[r2SCAN+rVV10] wurtzite AlN with La on 16.7% of the cation sites, with the dopants filling adjacent basal planes in turn, stress-free, Al40La8N48 cell: ε⊥^S (static, E ⊥ c) = 12.19, εzz (static, z ∥ c) at constant strain = 12.56
[r2SCAN+rVV10//rev-vdW-DF2] solid Zr(C17H33N2Si2)(Me) (C17H33N2Si2 has SMILES CC(C)(C)[N-][Si](C)(C)c1ccc[c-]1[Si](C)(C)[N-]C(C)(C)C), P21/c molecular crystal with 4 formula units in the primitive unit cell (remark: the same calculation in rev-vdW-DF2 missed its lab check on differences between like compounds): static energy of sublimation ΔE_sub, phonons and molecular vibrations excluded = 127.0 kJ/mol, sublimation enthalpy at 298 K, estimated as the static lattice energy magnitude minus 2RT = 122.1 kJ/mol
[HISS] O_i in a melt-quenched a-InGaZnO4 model, dT/dt = -270 K/ps during the quench, at a site where it rests at charge 0 as a peroxide ion, with O bonded to Zn at 1.91 Å, Ga at 2.05 Å, and O bonded to Ga at 1.98 Å, Zn at 1.99 Å (remark: a learned potential made the glass; not checked against measurements, and a related check on crystals missed; one site in one model): charge-state transition level (2-/0) under the CBM = 1.65 eV, charge-state transition level (2-/0) referenced to the VBM = 1.72 eV
[r2SCAN+rVV10] pristine Cu2O(111), surface O atom (bonded to 3 Cu; level with the surface's top heavy atom; one of 4 alike) (remark: another termination may be more stable; the surface is metastable, as it has a lower form): oxygen–copper bond length = 1.80 angstrom
[BEEF-vdW on rescaled rev-vdW-DF2 geometries] H absorbed interstitially just beneath the CoSi(100) surface with Co/Si termination, 8 H adatoms per cell (10.3 nm⁻²), the most weakly bound one moved to its preferred subsurface site no deeper than 2.15 Å while the rest remain adsorbed (remark: the same calculation in rev-vdW-DF2 missed its lab check on pure metals; metastable, as a structure with two adatoms bonded lies lower; reference state: metastable, as a structure with two adatoms bonded lies lower): energy relative to the H adatom = 0.92 eV
[HSE06 (partly with r2SCAN force constants) + T-matrix and Boltzmann transport] 4H-SiC, Ba on the Si site, 4H phase, silicon k position, q = -2, 1×10²⁶ defects/m³, orientation-averaged, no scattering by free electrons or holes (remark: the same calculation in r2SCAN missed its lab check on dopants that give free carriers; the defect's scattering is probably a little low; from a small supercell, whose images affect the defect strongly): relative lowering of the 300 K lattice thermal conductivity = 73 %, 1/κ_defective − 1/κ_pristine at 300 K = 5.7 m K/kW
[r2SCAN] perfect crystal of hcp Ru, smallest cell, too small to slip, elongated along the normal to (10-12) at 0 K without lateral cell relaxation or shear, tensile stress counted positive: σnn(ε = 0%) = 0.0 GPa, σnn(ε = 3%) = 16.4 GPa, σnn(ε = 6%) = 28.7 GPa, σnn(ε = 9%) = 36.7 GPa, σnn(ε = 12%) = 40.6 GPa, σnn(ε = 13.5%) = 40.9 GPa
[HSE06 (relaxed in HSE06)] interstitial O2 molecule in amorphous In-Ga-Zn oxide (In:Ga:Zn = 3:1:2), void-edge site that at charge 0 holds triplet O2 bound end-on to Zn, O–Zn = 2.45 Å, distal O not bonded to a metal (remark: a learned potential made the glass; not checked against measurements, and a related check on crystals missed; one site in one model; includes a lasting rearrangement of the glass): defect correlation energy U_eff = -0.04 eV
[HSE06 + Boltzmann transport with a constant relaxation time] monoclinic W2As3 (C2/m), relaxed using the r2SCAN functional, b the shortest axis and a the longest (remark: the same calculation in r2SCAN missed its lab check on Hall coefficients for a constant mean free path; a component's sign depends on the scattering that is assumed): direction-averaged ordinary low-field Hall coefficient RH at 295 K (negative for electrons) = 1.80 ×10⁻¹⁰ m³/C
[r2SCAN+rVV10] (110) superlattice composed of the perovskites SrTiO3 and BaZrO3, layer thicknesses of 2 and 2 cation planes, stress-free P2 structure (remark: not checked against measurements; its symmetry isn't settled): O character of the VBM = 0.99, normalised weight w_Ti at the conduction band edge = 0.80, normalised weight w_Zr at the conduction band edge = 0.13
[r2SCAN] cubic Rh (Fm-3m), P bound to a monovacancy, P in 12-fold Rh coordination (remark: not checked against measurements; it has a very soft mode at the vacancy, so its vibrations are rough): Eb of interstitial P to the vacancy (with ZPE, Eb > 0 for attraction) = 2.94 eV
[TASK] V_O–2H complex near the interface of a-HfO2 on a-InGa3Zn2O8, within non-crystalline InGa3Zn2O8, 1.4 Å from interface no. 1 (remark: one site in one model; a metastable level in HSE06; the glass itself may hold the carrier; the passivant doesn't stay bonded at the defect; includes a wider rearrangement of the stack; the same calculation in HSE06 missed its lab check): E(+1/0) − EV, with EV of amorphous InGa3Zn2O8 = 1.95 eV
[r2SCAN-D4/SMD//B3LYP-D4] the aqueous cleavage of the Si-Si bond of SiF-Si at a corner of a ten-atom cage cut from silicon and capped with H, as on a (111) face (a cluster model of silicon) by HF2⁻, 3 further explicit waters, etchant at 1 mol/L, associative path (remark: this method missed its lab check; no saddle was found, so a constrained structure stands in for it): free energy of the second transition state (Si–Si bond breaking) with respect to the isolated reactants at 25 °C = 80.7 kJ/mol
[PBEsol on rescaled r2SCAN geometries] orthorhombic TiSi (Pnma), freestanding 0.91-nm-thick (010)-oriented thin film, 5 ML thick: electronic density of states at the Fermi energy, N(EF) = 0.335 states/(eV atom)
[LDA] ZrO2 (polar orthorhombic, Pca2_1) co-doped with Y on 6.25% and Ge on 3.12% of cation sites, with charge-compensating vacancies on 1.56% of the O sublattice, fully relaxed (zero stress), one Zr29Y2GeO63 SQS realization, single ferroelectric domain, Voigt axes 1 ∥ long lattice vector and 3 ∥ P counted from fluorite (remark: not checked against measurements): 31 component of the piezoelectric stress tensor e = -0.74 C m⁻², 32 component of the piezoelectric stress tensor e = -1.52 C m⁻², 15 component of the piezoelectric stress tensor e = -0.01 C m⁻², 24 component of the piezoelectric stress tensor e = 0.69 C m⁻²
[PBEsol (partly with r2SCAN force constants) + T-matrix and Boltzmann transport] zincite (ZnO), Ge on the Zn site, N_defect = 1e20 cm^-3, charge state +2, free-carrier scattering omitted (remark: the same calculation in r2SCAN missed its lab check on dopants that give free carriers; the defect's scattering is probably a little low): average inverse relaxation time for phonon-defect scattering at 1.5 THz = 1.3 ns⁻¹, average inverse relaxation time for phonon-defect scattering at 2 THz = 4.6 ns⁻¹, average inverse relaxation time for phonon-defect scattering at 3 THz = 40 ns⁻¹, average inverse relaxation time for phonon-defect scattering at 4 THz = 44 ns⁻¹
[PBEsol] Cu solute at the Σ3 (112)[1-10] STGB in fcc Al, solute coverage of one atom per 0.78 nm² (remark: the same calculation in r2SCAN missed its lab check): min E_seg vs. substitutional solute in bulk Al (E_seg < 0: segregation favored) = -0.26 eV
[r2SCAN] hexagonal GaN, Au on the Ga site, ground-state structure at each charge state q (remark: not checked against measurements): lowest eigenvalue of the elastic dipole tensor in charge state 0 (positive for lattice expansion) = 6.9 eV, second-largest principal component of the elastic dipole tensor for charge state 0 (positive if the defect expands the lattice) = 7.6 eV, P1 in the 0 charge state (elastic dipole principal values ordered P1 ≥ P2 ≥ P3, positive for dilatation of the crystal) = 14.5 eV
[RPBE-D3//r2SCAN+rVV10] BCl3 on 1 ML CH3-capped Si(111) (one CH3 atop each top Si), molecular adsorption, coverage 0.87 nm⁻² (remark: not checked against measurements): adsorption energy, negative when adsorption is favourable = -0.27 eV
[LAK on r2SCAN geometries] amorphous In-Zn oxide (In:Zn = 1:5), In atom (with a share of the trapped electrons; neighbours O at 2.09, 2.19 and 2.22 Å; nearest metal Zn at 2.75 Å; 2.31 Å from the defect) at interstitial H (charge -1; as a hydroxyl; nearest metals In at 2.3 Å, Zn at 2.4 Å, Zn at 2.5 Å, Zn at 2.5 Å and Zn at 2.6 Å) (remark: such values missed their lab check, which had only other elements; a learned potential made the glass; metals trap two of the electrons, and in HSE06 such forms are almost never as stable as charge +1): ¹¹⁵In C_Q = -315 MHz, η (EFG) = 0.21
[rev-vdW-DF2 on r2SCAN+rVV10 geometries] one Ru atom on free-standing graphene with a divacancy whose 4 rim atoms are replaced by N (remark: the same calculation in r2SCAN+rVV10 missed its lab check): binding energy at the most stable site, relative to the free atom (positive = bound) = 7.29 eV, transition-state energy relative to the isolated atom, for passage through the sheet = -7.20 eV, energy at the global minimum site vs. adatom on the pristine sheet = -5.47 eV, ETS for penetration vs. adatom on the pristine sheet = -5.38 eV
[r2SCAN + Landauer transport] hcp Ru(0001) / about 5 Å of melt-quenched TiN / hcp Ru(0001) junction, small samples, N = 3, lowest-energy one taken, film stack named from the bottom layer upward, close-packed directions parallel (remark: this method missed its lab check on sharp joins of pure metals; a learned potential made the glass; the film has reacted with the leads): RA = 2.34 fΩ m², mean electron reflection probability = 79.8 %, Landauer conductance per unit area = 0.3415 ×10¹⁵ S/m²
[RPBE//PBE0-D3(BJ)] gas-phase reaction Al(C2H5)2F → AlH(C2H5)F + C2H4 (remark: the same calculation in ωB97M-V missed its lab check on main-group barriers): ΔH‡_298 (single step) = 129.1 kJ/mol
[HSE06 on r2SCAN+rVV10 geometries] a free-standing (001) film of 6 cation layers cut from tetragonal (P42/nmc) HfO2, indexed on a 3.6 × 3.6 × 5.2 Å cell, at +3% biaxial strain, bare, held to its symmetry (remark: not checked against measurements; keeps its phase only while its symmetry is held; the k-mesh can miss a band edge): average bulk-based EA of the two surfaces = 2.91 eV